optB86b-vdW run on a parallel bilayer of MoS2 in AbA BcB stacking, under a vertical pressure of 8 GPa, sites lettered from the bottom, anions in capitals (remark: not checked against measurements; sensitive to the choice of valence shells) finished: interlayer separation measured between the facing planes of atoms = 2.536 Å
DFT-PBEsol run on TiO2 in the rutile structure with B on 1 of the Ti sites and H on 1 of the interstitial sites in 8 formula units, lowest-energy configuration in the search, zero-stress geometry, symmetry P1, a ≤ b along the parent rutile axes (remark: the same calculation in PBEsol on the r2SCAN+rVV10 structure missed its lab check) finished: optical dielectric constant ε_opt (E ∥ a) = 6.25, ion-clamped dielectric constant along b = 6.19, optical dielectric constant along the c axis = 7.36